PET-OMAD-S (machine-learned potential) run on NbVN2 in P-62m, hexagonal finished: formation energy per atom = -1.3 eV/atom